DFT results

HSE06 run on O6 Pb1 Sr1 Ti1 Zr1 in P4mm, ε_[001] = -3%, uniaxial finished: computed band gap = 3.35 eV
HSEsol run on Hf1 O5 W1 in Pmc2₁, same cell size and shape as TiWO₅ finished: computed band gap = 4.22 eV
PBE0@PBE run on Se2 Zr1, two-dimensional crystal, -2.4% uniaxial strain along the shortest lattice vector finished: computed band gap = 1.59 eV
r²SCAN+rVV10 run on ordered Hf₀.₅Zr₀.₅Se₂ in C2/m finished: computed band gap = 0.42 eV
r2SCAN run on Hf1 N5 Ti3 V1 in Cm, (100) in-plane biaxial strain of +1% finished: computed band gap = 0.00 eV
HSE03 run on CdCoF4 in Cmmm, spins alternating (001) planes finished: computed band gap = 3.38 eV
GLLB-SC run on Ge1 Si5 in Imm2, +3.6% shear deformation between [100] and [001] finished: computed band gap = 0.70 eV
GW (G0W0@LDA) run on Ag1 Cu1 O1 in Cmme (remark: doubtful: the step to a band edge, which was taken from another method's bands, may not hold here) finished: computed band gap = 0.92 eV
HSE06@PBE run on Al1 Lu1 O3 in C2/m finished: computed band gap = 6.24 eV
PBE run on Mo2 W1 in P-3m1, ε_[0001] = -1.5%, uniaxial finished: computed band gap = 0.00 eV
HSE06 run on O6 Si2 Ti1 in C2 finished: computed band gap = 6.04 eV
HSE06@PBE run on As1 B3 Ga1 N3 in Cm, at 2 GPa finished: computed band gap = 1.21 eV